{"compound": "dissociation of adsorbed CH2CCCCH2 into adsorbed CH2CC and adsorbed CH2C on the Ru/Si-terminated (110) surface of CsCl-type RuSi", "method": "rev-vdW-DF2", "TS bond distance of the cleaving C–C bond [Å]": 1.82, "magnitude of the imaginary frequency at the transition state in the rigid-slab approximation [1/cm]": 450, "Q_ads^TS (Bader, net) [e]": -1.83, "ZPE correction to the forward barrier [eV]": -0.06}
{"compound": "ZrSi2", "space_group": "Cmcm", "system": "(100) surface, axes: 3.7 × 14.8 × 3.7 Å", "method": "RPBE//rev-vdW-DF2", "remark": "not checked against measurements", "γ_surf [J m-2]": 1.70}
{"compound": "4H-SiC", "system": "F interstitial next to a F interstitial, 4H polytype, charge -1, spin 1/2, about Cs symmetry, nucleus: Si with 4 C at 1.89 Å, 3.04 Å from the atom with the most spin", "method": "r2SCAN on HSE06 geometries", "remark": "this charge is never the stable one", "integrated spin magnetization in the atom's Voronoi volume [electrons]": 0.002}
{"compound": "Si(100)-(2×1) with two H per dimer, one on each dimer atom", "system": "reaction MoO2Cl2 → MoOCl2* + O*, 1.18 nm² supercell", "method": "HSE06-D3(BJ)//r2SCAN+rVV10", "remark": "r2SCAN+rVV10 missed its lab check on barriers; a lower, reacted state exists; a spin crossing wasn't calculated; a structure isn't fully relaxed; the path was followed in a higher electronic state", "barrier height measured from the adsorbed state [eV]": 1.18}
{"compound": "NbB2", "space_group": "P6/mmm, no. 191", "system": "Ru interstitial", "method": "RPBE on r2SCAN geometries", "remark": "not checked against measurements; it pushes an atom of B off its site", "solution energy of Ru relative to bulk Ru [eV]": 6.42}
{"compound": "zinc blende GaN doped with 25% Sb on the cation sites", "system": "zero stress, one Ga36Sb12N48 special quasirandom structure (SQS)", "method": "r2SCAN+rVV10", "average Bader charge of Ga [e]": 1.64, "average Bader charge of Sb [e]": 1.50, "average Bader charge of N [e]": -1.60}
{"compound": "AlN", "system": "Al vacancy defect next to a B substitutional on Al, lowest formation energy configuration for each q", "method": "DFT-HSE06", "remark": "not checked against measurements", "defect level E(-2/-3) − Ev, hydrostatic strain with ΔV/V₀ = -1.5% [eV]": 3.054, "defect level E(-2/-3) − Ev, hydrostatic strain with ΔV/V₀ = +1.5% [eV]": 3.000, "thermodynamic transition level ε(-2/-3) relative to the valence band maximum under -2% biaxial strain in the (001) plane [eV]": 3.377, "thermodynamic transition level ε(-2/-3) relative to the valence band maximum under +2% biaxial strain in the (001) plane [eV]": 2.677, "ε(-2/-3) − E_VBM for the lowest-energy orientation under [100] uniaxial stress at -1% strain [eV]": 3.089, "ε(-2/-3) − E_VBM for the lowest-energy orientation under [100] uniaxial stress at +1% strain [eV]": 2.952}
{"compound": "a-SiO2", "system": "reaction Si-O + H2S → Si-SH + H-O of one molecule with one Si-O bond, local geometry of one site selected for a low transition state: Si–O 1.64 Å, Si–O–Si 128°, 4 O nearest neighbours at the attacked Si, 2 Si at the leaving O", "method": "PBE0-D3(BJ) on r2SCAN+rVV10 geometries", "remark": "barely checked against measurements; a learned potential made the glass; probably about 0.2 eV too low, to judge by coupled cluster on molecules", "ETS (vs. free gas + empty glass) [eV]": 0.97, "barrier height from the molecule's lowest-energy configuration adjacent to the bond [eV]": 1.38}
{"compound": "a-Ga-Zn-O (cation ratio Ga:Zn = 1:2)", "system": "Zn atom (bonded to 4 O; 2.48 Å from the defect) at interstitial H (charge +1; as a hydroxyl; nearest metals Zn at 2.5 Å, Zn at 2.7 Å, Zn at 2.8 Å, Ga at 2.8 Å and Ga at 3.1 Å)", "method": "DFT-r2SCAN", "remark": "not checked against measurements; a learned potential made the glass; includes a lasting rearrangement of the glass; without the cell's charged background, about 0.2 eV higher per unit of positive charge; with the core hole its sign may differ", "initial-state chemical shift of the Zn 1s binding energy from its mean in the defect-free film [eV]": -0.18, "Zn 1s binding energy shift without final-state effects, relative to the same atom in the absence of the defect [eV]": -0.14}
{"compound": "[Pb(C6H4N3)(H2O)4]⁺ in aqueous solution", "system": "square pyramidal, singlet, ligand bound by 1 ring N; ligand, in any protonation state: benzotriazole", "method": "B3LYP-D4/C-PCM with 12 explicit outer waters", "remark": "a structure keeps a stray imaginary mode", "average Pb–N(ring) bond length [Å]": 2.494, "d_avg(Pb–OH₂) [Å]": 2.634, "nHB donated to outer-shell waters": 5, "total number of HBs accepted from the outer solvating waters": 5}
{"compound": "Ta substituting for Al at the Σ5 (310)[001] symmetric tilt grain boundary in CsCl-type NiAl", "system": "one solute atom per 0.78 nm²", "method": "RPBE", "remark": "not checked against measurements", "segregation energy at the most stable site, relative to a substitutional site in bulk NiAl (negative = favorable segregation) [eV]": -0.40}
{"compound": "reaction 3 RhF6(g) + 17/6 Si3H8(g) → Rh3Si4(s) + 9/2 SiF4(g) + 34/3 H2(g)", "method": "rev-vdW-DF2", "remark": "this method missed its lab check, putting depositions too far uphill", "reaction energy (electronic) [eV]": -51.15, "ΔG_rxn (200 °C, each gas at 1 bar) [eV]": -56.10, "ΔG_rxn (300 °C, each gas at 1 bar) [eV]": -57.05, "ΔG_rxn (400 °C, each gas at 1 bar) [eV]": -58.00}
{"compound": "CuAu-ordered GaAlAs2", "system": "B interstitial, ordered alloy", "method": "DFT-r2SCAN", "Bader charge on B for defect charge state q = +1 [e]": 0.02, "Bader charge on B for defect charge state q = -1 [e]": -0.36}
{"compound": "a-In-Ga-O (cation ratio In:Ga = 1:5)", "system": "Ga atom (bonded to 4 O; 3.08 Å from the defect) at interstitial H (charge +1; as a hydroxyl; nearest metals Ga at 2.5 Å, Ga at 2.5 Å, Ga at 2.7 Å, Ga at 2.8 Å and Ga at 3.1 Å)", "method": "DFT-r2SCAN", "remark": "such values missed their lab check; a learned potential made the glass", "⁷¹Ga quadrupole coupling C_Q (eQV_zz/h) [MHz]": -15.7, "quadrupolar asymmetry": 0.62}
{"compound": "Cu2O(100) with 5.6 bridging OH per nm² (a model of copper's native oxide)", "system": "reaction C4H12NOSi* + H* → C4H13NOSi at a full inhibitor layer of bis(dimethylamino)dimethylsilane (bound by SiMe2(NMe2)2 + H* → SiC4H12N* + C2H7N; 1.4 per nm²), 1.43 nm² cell", "method": "transition-state theory on HSE06-D3(BJ)//r2SCAN+rVV10", "remark": "r2SCAN+rVV10 missed its lab check on layers' densities and losses; a higher saddle may lie on the way; its electronic state is in doubt; the saddle may be that of another motion", "log10 of the site-normalized net reaction rate in s⁻¹ at 150 °C, with competing channels neglected": -32.6, "log10 of the site-normalized net reaction rate in s⁻¹ at 250 °C, with competing channels neglected": -22.6, "log10 of the site-normalized net reaction rate in s⁻¹ at 350 °C, with competing channels neglected": -15.9, "log10 of the site-normalized net reaction rate in s⁻¹ at 450 °C, with competing channels neglected": -11.1}
{"compound": "the aqueous cleavage of the Si-N bond of Si(NH2)2-NH in the ring Si(NH2)2NH(SiH2NH) (a cluster model of silicon nitride) by H3PO4", "system": "3 further explicit waters, etchant at 1 mol/L, an alternative to the lowest path found, direct path with no adduct", "method": "ωB97M-V/C-PCM//B3LYP-D4", "remark": "this method missed its lab check; rough, as a constrained structure stands in for a saddle; ωB97M-V's Si-N barriers are far below those from measured etch rates", "Gibbs free energy barrier at 25 °C (largest rise from the reactants or any preceding minimum) [kJ/mol]": 22.4}
{"compound": "CO on the (0001) surface of ruthenium", "method": "RPBE//rev-vdW-DF2", "remark": "the same calculation in rev-vdW-DF2 missed its lab check", "E_ads (negative if bound) [eV]": -1.65, "formation energy w.r.t. CH4(g) + H2O(g) + H2(g) [eV]": 1.07}
{"compound": "a free-standing (001) film of 6 cation layers cut from polar orthorhombic (Pca21) Hf0.5Zr0.5O2", "system": "polar axis c, Hf and Zr in alternate planes, 1×2 cell, with 2 × (OH⁻ added on the positive face and H⁺ added on the negative face) per 53 Å² cell", "method": "one-shot HSE06 on r2SCAN+rVV10 orbitals and geometries", "remark": "not checked against measurements; rough, as the bare film leaves this phase", "E_ads per charge pair put on the faces of the bare film by taking up H2O (negative if favourable) [eV]": -0.978}
{"compound": "CHCHCHCHCH* → CHCHCH* + C2H2* on Ni/Si-terminated NiSi(111)", "method": "RPBE//rev-vdW-DF2", "ETS − EIS, with the adsorbed reactant as initial state [eV]": 0.91}
{"compound": "H interstitial in 1:2:1 (In:Ga:Zn) amorphous In-Ga-Zn oxide", "system": "mean across sites", "method": "HSE06 (relaxed in HSE06) + transition-state theory with r2SCAN prefactors", "remark": "a learned potential made the glass; not checked against measurements", "log10 of the intersite proton jump rate in Hz at 100 °C, lowest-barrier hop between O sites, charge state +1": 3.4, "log10 of the intersite proton jump rate in Hz at 250 °C, lowest-barrier hop between O sites, charge state +1": 6.1, "log10 of the intersite proton jump rate in Hz at 400 °C, lowest-barrier hop between O sites, charge state +1": 7.5}
{"compound": "wurtzite BeO", "space_group": "P63mc, no. 186", "system": "C substitutional on Be, q = +2, w/o free-carrier scattering, directional avg.", "method": "r2SCAN + T-matrix and Boltzmann transport", "remark": "this method missed its lab check on dopants that give free carriers; the defect's scattering is probably a little low", "n_defect for a 10% reduction in κL at 300 K [cm^-3]": 6.5e+18, "n_defect for a 50% reduction in κL at 300 K [cm^-3]": 9.9e+19}
{"compound": "polar orthorhombic (Pca21) HfO2 with Mg on 3.12% of the cation sites and compensating vacancies on 1.56% of the O sites", "system": "film orientation (001), 0% biaxial strain, single quasi-random Hf31MgO63 supercell, lowest unconstrained path located for switching 32 formula units", "method": "r2SCAN+rVV10", "remark": "not checked against measurements; the path passes a structure below both polar states", "transition-state energy for polarization switching, relative to the initial polar state [meV per formula unit]": 33.5}
{"compound": "the gas-phase ion-pair formation e⁻ + TiCl3(OSiMe3) → TiCl2(OSiMe3)⁺ (rearranged) + Cl⁻ + e⁻", "method": "B2GP-PLYP-D3(BJ)//ωB97X-D3(BJ)", "remark": "not checked against measurements", "0 K thermochemical threshold energy [eV]": 8.02}
{"compound": "CH3NC(CH3)O* → CH3C(O)NCH2* + H* on Ir(111)", "method": "RPBE//rev-vdW-DF2", "ETS − EIS, with the adsorbed reactant as initial state [eV]": 1.03}